First-principles data

According to PET-OMat-S (machine-learned potential), CdZn₂STe₂ (C222) has a cell volume per atom of 25.3 Å^3/atom.
At the GGA-PBEsol level, ZrTi₃Ta₂Ge₄ (Amm2) shows a cell volume per atom of 16.3 Å^3/atom.
According to r²SCAN, Ti₂TaFe (P4/mmm) has a cell volume per atom of 15.1 Å^3/atom.
According to PET-OMat-S (machine-learned potential), Ta₂MoCrN₄ (P6̄m2) has a cell volume per atom of 10.0 Å^3/atom.
At the GGA-PBEsol level, HfZrRuSi₂ (C2/m) shows a cell volume per atom of 16.5 Å^3/atom.
At the r²SCAN+D3(BJ) level, Mo2SSe2Te (Cm) shows a cell volume per atom of 21.2 Å^3/atom.
At the r²SCAN level, Mn₄Fe₃RuNi₄Ga₄ (P4̄3m) shows a cell volume per atom of 12.0 Å^3/atom.
At the r²SCAN level, Ti6Al2PN (C2/m) shows a cell volume per atom of 15.3 Å^3/atom.
According to GGA-PBEsol, Be₈Se₅O₃ (Cm) has a cell volume per atom of 12.7 Å^3/atom.
At the r²SCAN level, LiSc₂NbN₄ (Fmm2) shows a cell volume per atom of 10.9 Å^3/atom.
At the SevenNet-l3i5 (machine-learned potential) level, Mn₂SeSO₈ (Amm2) shows a cell volume per atom of 13.3 Å^3/atom.
According to r²SCAN+rVV10, Ni₃Cu₅In₄ (P3̄m1) has a cell volume per atom of 14.0 Å^3/atom.